compound	system	theory	remark	gallium-71 quadrupolar coupling C_Q [MHz]
Ga2O3 (amorphous)	Ga atom (bonded to 4 O; 3.99 Å from the defect) at interstitial H (charge +1; as a hydroxyl; nearest metals Ga at 2.3 Å, Ga at 2.3 Å, Ga at 2.8 Å, Ga at 2.8 Å and Ga at 3.2 Å)	LAK on r2SCAN geometries	such values missed their lab check; a learned potential made the glass	15.6
a-InGaZnO4 cooled at a rate of 270 × 10¹² K/s	Ga atom (bonded to 4 O; 3.86 Å from the defect) at interstitial H (charge -1; as H on metal; nearest metals In at 1.8 Å, In at 1.9 Å, In at 2.6 Å, Zn at 3.2 Å and In at 3.6 Å)	LAK on r2SCAN geometries	such values missed their lab check; a learned potential made the glass; usually not the lowest form at this charge; the sign means little, as η is near 1	-14.4
amorphous In-Ga oxide (In:Ga = 1:1)	Ga atom (bonded to 4 O at 1.82 to 1.87 Å) (the 2nd highest in coupling of 3 such), defect-free, quenched sample 4	LAK on r2SCAN geometries	such values missed their lab check; a learned potential made the glass	16.1
amorphous InGaZnO_x (In/Ga/Zn molar ratio 2/1/1)	Ga atom (bonded to 4 O; 3.55 Å from the defect) at an O vacancy holding two H (charge +2; as one H on metal and a hydroxyl; the missing O was bonded to 2 Ga and 1 Zn; nearest metals Ga at 1.8 Å, Ga at 1.9 Å, Zn at 2.1 Å, Ga at 2.5 Å and Ga at 3.7 Å)	HSE06 on r2SCAN geometries	such values missed their lab check; a learned potential made the glass	18.4